DFT results

According to PET-OMat-S (machine-learned potential), Mg₂HfZrN₄ [#10] ((010)-plane biaxial strain: +3.6%) has an atomic volume of 12.2 Å3/atom.
According to vdW-DF-cx, Pt2S3Se [Pm] has an E_form of -0.45 eV/atom.
At the PET-OMat-S (machine-learned potential) level, V2AlC [R-3m] shows an atomic volume of 12.2 Å3/atom.
According to GGA-PBEsol, CsNiH [#63] has a lowest ω_opt(Γ) (< 0 if imaginary) of 42.91 cm^-1.